crystal  case  method  remark  result
amorphous InGaZnO4 (cooled at 3 K/ps)  Zn atom (neighbours O at 1.95, 1.98, 2.04 and 2.08 Å; nearest metal Ga at 3.18 Å), defect-free, quenched sample 8  DFT-r2SCAN  not checked against measurements; a learned potential made the glass  initial-state Zn 1s binding-energy shift (relative to its element's mean in the defect-free film) 0.10 eV
amorphous indium gallium zinc oxide with an atomic ratio of In:Ga:Zn = 1:2:1  Zn atom (bonded to 4 O; 3.18 Å from the defect) at interstitial H (charge -1; as a hydroxyl; nearest metals Ga at 2.5 Å, Ga at 2.6 Å, Ga at 2.9 Å, Ga at 3.0 Å and Zn at 3.2 Å)  DFT-r2SCAN  not checked against measurements; a learned potential made the glass; metals trap two of the electrons, and in HSE06 such forms are almost never as stable as charge +1; without the cell's charged background, about 0.2 eV higher per unit of positive charge; with the core hole its sign may differ  initial-state Zn 1s binding-energy shift (relative to its element's mean in the defect-free film) 0.04 eV; initial-state Zn 1s binding-energy shift (relative to the same atom without the defect) -0.01 eV
amorphous indium gallium zinc oxide with an atomic ratio of In:Ga:Zn = 3:1:1  Zn atom (bonded to 4 O; 3.40 Å from the defect) at interstitial H (charge -1; as H on metal; nearest metals In at 1.9 Å, In at 2.0 Å, In at 2.7 Å, Zn at 2.9 Å and In at 3.2 Å)  DFT-r2SCAN  not checked against measurements; a learned potential made the glass; usually not the lowest form at this charge; includes a lasting rearrangement of the glass; without the cell's charged background, about 0.2 eV higher per unit of positive charge; with the core hole its sign may differ  initial-state Zn 1s binding-energy shift (relative to its element's mean in the defect-free film) -0.46 eV; initial-state Zn 1s binding-energy shift (relative to the same atom without the defect) -0.02 eV
amorphous indium gallium zinc oxide with an atomic ratio of In:Ga:Zn = 1:1:2  Zn atom (bonded to 3 O and 1 H; to 4 O without the defect; 1.94 Å from the defect) at an O vacancy holding one H (charge -1; as H on metal; the missing O was bonded to 2 In and 2 Zn; nearest metals Zn at 1.6 Å, In at 1.9 Å, Zn at 2.3 Å, In at 2.8 Å and Zn at 3.5 Å)  DFT-r2SCAN  not checked against measurements; a learned potential made the glass; metals trap two of the electrons, and in HSE06 such forms are almost never as stable as charge +1; without the cell's charged background, about 0.2 eV higher per unit of positive charge; with the core hole its sign may differ  initial-state Zn 1s binding-energy shift (relative to its element's mean in the defect-free film) 0.39 eV; initial-state Zn 1s binding-energy shift (relative to the same atom without the defect) 0.38 eV
amorphous In-Ga-Zn oxide (In:Ga:Zn = 4:2:3)  Zn atom (bonded to 4 O; 3.44 Å from the defect) at interstitial H (charge +1; as a hydroxyl; nearest metals Zn at 2.5 Å, In at 2.6 Å, In at 2.9 Å, In at 3.1 Å and Ga at 3.2 Å)  DFT-r2SCAN  not checked against measurements; a learned potential made the glass; without the cell's charged background, about 0.2 eV higher per unit of positive charge; with the core hole its sign may differ  initial-state Zn 1s binding-energy shift (relative to its element's mean in the defect-free film) 0.38 eV; initial-state Zn 1s binding-energy shift (relative to the same atom without the defect) 0.10 eV
amorphous indium gallium zinc oxide with an atomic ratio of In:Ga:Zn = 1:1:4  Zn atom (bonded to 4 O; 3.33 Å from the defect) at an O vacancy (charge 0; the missing O was bonded to 1 In, 1 Ga and 1 Zn; nearest metals In at 1.1 Å, Zn at 1.8 Å, Ga at 2.9 Å, Zn at 3.1 Å and Zn at 3.3 Å)  DFT-r2SCAN  not checked against measurements; a learned potential made the glass; with the core hole its sign may differ  initial-state Zn 1s binding-energy shift (relative to its element's mean in the defect-free film) 0.19 eV; initial-state Zn 1s binding-energy shift (relative to the same atom without the defect) -0.12 eV
amorphous indium gallium zinc oxide with an atomic ratio of In:Ga:Zn = 2:1:3  Zn atom (bonded to 4 O; to 5 O without the defect; 2.18 Å from the defect) at an O vacancy holding two H (charge +2; as one H on metal and a hydroxyl; the missing O was bonded to 1 In and 3 Zn; nearest metals Zn at 1.7 Å, Zn at 2.2 Å, Zn at 2.2 Å, In at 2.5 Å and Zn at 3.0 Å)  DFT-r2SCAN  not checked against measurements; a learned potential made the glass; without the cell's charged background, about 0.2 eV higher per unit of positive charge; with the core hole its sign may differ  initial-state Zn 1s binding-energy shift (relative to its element's mean in the defect-free film) 0.63 eV; initial-state Zn 1s binding-energy shift (relative to the same atom without the defect) 0.55 eV
amorphous In-Zn mixed oxide with a molar In-to-Zn ratio of 1:3  Zn atom (bonded to 4 O; 2.66 Å from the defect) at an O vacancy (charge 0; the missing O was bonded to 2 In and 1 Zn; nearest metals Zn at 1.6 Å, In at 1.9 Å, In at 2.3 Å, Zn at 2.7 Å and Zn at 3.1 Å)  DFT-r2SCAN  not checked against measurements; a learned potential made the glass; it may ionize in a larger cell; with the core hole its sign may differ  initial-state Zn 1s binding-energy shift (relative to its element's mean in the defect-free film) -0.07 eV; initial-state Zn 1s binding-energy shift (relative to the same atom without the defect) 0.25 eV
amorphous In-Zn oxide (In:Zn = 1:2)  Zn atom (bonded to 4 O; 2.79 Å from the defect) at interstitial H (charge -1; as H on metal; nearest metals Zn at 1.6 Å, In at 1.9 Å, Zn at 2.7 Å, Zn at 2.8 Å and Zn at 2.8 Å)  DFT-r2SCAN  not checked against measurements; a learned potential made the glass; the structure isn't a minimum in HSE06; usually not the lowest form at this charge; without the cell's charged background, about 0.2 eV higher per unit of positive charge; with the core hole its sign may differ  initial-state Zn 1s binding-energy shift (relative to its element's mean in the defect-free film) 0.04 eV; initial-state Zn 1s binding-energy shift (relative to the same atom without the defect) 0.02 eV
amorphous In-Ga-Zn oxide (In:Ga:Zn = 4:1:1)  Zn atom (bonded to 5 O; to 4 O without the defect; 2.72 Å from the defect) at interstitial H (charge +1; as a hydroxyl; nearest metals Ga at 2.5 Å, In at 2.5 Å, In at 2.5 Å, Zn at 2.7 Å and In at 3.3 Å)  DFT-r2SCAN  not checked against measurements; a learned potential made the glass; without the cell's charged background, about 0.2 eV higher per unit of positive charge; with the core hole its sign may differ  initial-state Zn 1s binding-energy shift (relative to its element's mean in the defect-free film) 0.41 eV; initial-state Zn 1s binding-energy shift (relative to the same atom without the defect) 0.24 eV
amorphous indium gallium zinc oxide with an atomic ratio of In:Ga:Zn = 1:3:2  Zn atom (bonded to 4 O; 3.89 Å from the defect) at an O vacancy holding one H (charge -1; as H on metal; the missing O was bonded to 1 In, 1 Ga and 1 Zn; nearest metals Zn at 1.5 Å, Ga at 1.6 Å, In at 2.4 Å, Ga at 3.1 Å and Zn at 3.3 Å)  DFT-r2SCAN  not checked against measurements; a learned potential made the glass; the structure isn't a minimum in HSE06; metals trap two of the electrons, and in HSE06 such forms are almost never as stable as charge +1; without the cell's charged background, about 0.2 eV higher per unit of positive charge; with the core hole its sign may differ  initial-state Zn 1s binding-energy shift (relative to its element's mean in the defect-free film) 0.14 eV; initial-state Zn 1s binding-energy shift (relative to the same atom without the defect) -0.09 eV
amorphous In-Zn mixed oxide with a molar In-to-Zn ratio of 1:5  Zn atom (bonded to 4 O; 2.36 Å from the defect) at interstitial H (charge -1; as H on metal; nearest metals Zn at 1.6 Å, Zn at 1.9 Å, Zn at 2.4 Å, Zn at 2.4 Å and Zn at 2.9 Å)  DFT-r2SCAN  not checked against measurements; a learned potential made the glass; usually not the lowest form at this charge; without the cell's charged background, about 0.2 eV higher per unit of positive charge; with the core hole its sign may differ  initial-state Zn 1s binding-energy shift (relative to its element's mean in the defect-free film) 0.16 eV; initial-state Zn 1s binding-energy shift (relative to the same atom without the defect) 0.20 eV
amorphous Ga-Zn mixed oxide with a molar Ga-to-Zn ratio of 1:1  Zn atom (bonded to 4 O; 3.74 Å from the defect) at interstitial H (charge -1; as H on metal; nearest metals Ga at 1.6 Å, Zn at 2.4 Å, Ga at 3.0 Å, Ga at 3.2 Å and Zn at 3.3 Å)  DFT-r2SCAN  not checked against measurements; a learned potential made the glass; usually not the lowest form at this charge; without the cell's charged background, about 0.2 eV higher per unit of positive charge; with the core hole its sign may differ  initial-state Zn 1s binding-energy shift (relative to its element's mean in the defect-free film) 0.14 eV; initial-state Zn 1s binding-energy shift (relative to the same atom without the defect) 0.00 eV
amorphous Ga-Zn mixed oxide with a molar Ga-to-Zn ratio of 2:1  Zn atom (bonded to 4 O; 3.32 Å from the defect) at an O vacancy holding one H (charge -1; as H on metal; the missing O was bonded to 3 Ga; nearest metals Ga at 1.8 Å, Ga at 2.4 Å, Ga at 2.5 Å, Ga at 2.6 Å and Zn at 3.0 Å)  DFT-r2SCAN  not checked against measurements; a learned potential made the glass; metals trap two of the electrons, and in HSE06 such forms are almost never as stable as charge +1; without the cell's charged background, about 0.2 eV higher per unit of positive charge; with the core hole its sign may differ  initial-state Zn 1s binding-energy shift (relative to its element's mean in the defect-free film) 0.28 eV; initial-state Zn 1s binding-energy shift (relative to the same atom without the defect) -0.18 eV
amorphous In-Ga-Zn oxide (In:Ga:Zn = 2:1:1)  Zn atom (bonded to 4 O; to 5 O without the defect; 4.00 Å from the defect) at an O vacancy (charge +2; the missing O was bonded to 2 In, 1 Ga and 1 Zn; nearest metals Zn at 2.2 Å, Ga at 2.4 Å, In at 2.4 Å, In at 2.6 Å and Zn at 3.5 Å)  DFT-r2SCAN  not checked against measurements; a learned potential made the glass; without the cell's charged background, about 0.2 eV higher per unit of positive charge; with the core hole its sign may differ  initial-state Zn 1s binding-energy shift (relative to its element's mean in the defect-free film) 0.41 eV; initial-state Zn 1s binding-energy shift (relative to the same atom without the defect) 0.43 eV
amorphous indium gallium zinc oxide with an atomic ratio of In:Ga:Zn = 2:1:2  Zn atom (bonded to 4 O; to 5 O without the defect; 2.74 Å from the defect) at interstitial H (charge -1; as a hydroxyl; nearest metals Zn at 2.4 Å, In at 2.5 Å, Zn at 2.7 Å, Zn at 2.7 Å and In at 2.9 Å)  DFT-r2SCAN  not checked against measurements; a learned potential made the glass; metals trap two of the electrons, and in HSE06 such forms are almost never as stable as charge +1; includes a lasting rearrangement of the glass; without the cell's charged background, about 0.2 eV higher per unit of positive charge; with the core hole its sign may differ  initial-state Zn 1s binding-energy shift (relative to its element's mean in the defect-free film) 0.41 eV; initial-state Zn 1s binding-energy shift (relative to the same atom without the defect) 1.02 eV
amorphous indium gallium zinc oxide with an atomic ratio of In:Ga:Zn = 1:3:6  Zn atom (bonded to 4 O; 1.87 Å from the defect) at an O vacancy (charge +2; the missing O was bonded to 1 Ga and 2 Zn; nearest metals Zn at 1.9 Å, Ga at 2.4 Å, Zn at 2.5 Å, Ga at 2.8 Å and Zn at 3.6 Å)  DFT-r2SCAN  not checked against measurements; a learned potential made the glass; without the cell's charged background, about 0.2 eV higher per unit of positive charge; with the core hole its sign may differ  initial-state Zn 1s binding-energy shift (relative to its element's mean in the defect-free film) 0.77 eV; initial-state Zn 1s binding-energy shift (relative to the same atom without the defect) 0.18 eV
amorphous In-Ga-Zn oxide (In:Ga:Zn = 5:1:3)  Zn atom (bonded to 3 O; to 4 O without the defect; 1.77 Å from the defect) at an O vacancy (charge 0; the missing O was bonded to 2 In and 2 Zn; nearest metals In at 1.4 Å, Zn at 1.8 Å, Zn at 2.6 Å, In at 2.6 Å and Zn at 3.1 Å)  DFT-r2SCAN  not checked against measurements; a learned potential made the glass; with the core hole its sign may differ  initial-state Zn 1s binding-energy shift (relative to its element's mean in the defect-free film) 0.39 eV; initial-state Zn 1s binding-energy shift (relative to the same atom without the defect) 0.78 eV
amorphous indium gallium zinc oxide with an atomic ratio of In:Ga:Zn = 3:1:2  Zn atom (bonded to 4 O; 2.67 Å from the defect) at interstitial H (charge -1; as H on metal; nearest metals Zn at 1.6 Å, In at 2.1 Å, Zn at 2.6 Å, Zn at 2.7 Å and Zn at 3.1 Å)  DFT-r2SCAN  not checked against measurements; a learned potential made the glass; usually not the lowest form at this charge; without the cell's charged background, about 0.2 eV higher per unit of positive charge; with the core hole its sign may differ  initial-state Zn 1s binding-energy shift (relative to its element's mean in the defect-free film) -0.10 eV; initial-state Zn 1s binding-energy shift (relative to the same atom without the defect) -0.02 eV
amorphous Ga-Zn mixed oxide with a molar Ga-to-Zn ratio of 1:5  Zn atom (bonded to 5 O; 3.25 Å from the defect) at interstitial H (charge +1; as a hydroxyl; nearest metals Zn at 2.4 Å, Zn at 2.4 Å, Zn at 2.6 Å, Zn at 2.8 Å and Zn at 2.8 Å)  DFT-r2SCAN  not checked against measurements; a learned potential made the glass; includes a lasting rearrangement of the glass; without the cell's charged background, about 0.2 eV higher per unit of positive charge; with the core hole its sign may differ  initial-state Zn 1s binding-energy shift (relative to its element's mean in the defect-free film) -0.17 eV; initial-state Zn 1s binding-energy shift (relative to the same atom without the defect) -0.05 eV
amorphous In-Zn mixed oxide with a molar In-to-Zn ratio of 2:1  Zn atom (bonded to 4 O; 3.45 Å from the defect) at an O vacancy (charge 0; the missing O was bonded to 2 In and 2 Zn; nearest metals In at 1.7 Å, Zn at 2.2 Å, In at 2.4 Å, Zn at 2.6 Å and Zn at 3.3 Å)  DFT-r2SCAN  not checked against measurements; a learned potential made the glass; with the core hole its sign may differ  initial-state Zn 1s binding-energy shift (relative to its element's mean in the defect-free film) -0.10 eV; initial-state Zn 1s binding-energy shift (relative to the same atom without the defect) -0.01 eV
amorphous In-Zn oxide (In:Zn = 5:1)  Zn atom (bonded to 4 O; 3.99 Å from the defect) at an O vacancy (charge +2; the missing O was bonded to 4 In; nearest metals In at 2.1 Å, In at 2.2 Å, In at 2.4 Å, In at 2.8 Å and In at 3.6 Å)  DFT-r2SCAN  not checked against measurements; a learned potential made the glass; without the cell's charged background, about 0.2 eV higher per unit of positive charge; with the core hole its sign may differ  initial-state Zn 1s binding-energy shift (relative to its element's mean in the defect-free film) 0.01 eV; initial-state Zn 1s binding-energy shift (relative to the same atom without the defect) 0.00 eV
amorphous indium gallium zinc oxide with an atomic ratio of In:Ga:Zn = 5:1:6  Zn atom (with a share of the trapped electrons; neighbours O at 1.94, 1.96 and 2.03 Å; nearest metal In at 2.64 Å; 2.23 Å from the defect) at an O vacancy (charge 0; the missing O was bonded to 2 In and 2 Zn; nearest metals In at 1.4 Å, Zn at 2.2 Å, Zn at 2.6 Å, Zn at 2.6 Å and In at 2.7 Å)  DFT-r2SCAN  not checked against measurements; a learned potential made the glass; with the core hole its sign may differ  initial-state Zn 1s binding-energy shift (relative to its element's mean in the defect-free film) 0.80 eV; initial-state Zn 1s binding-energy shift (relative to the same atom without the defect) 0.65 eV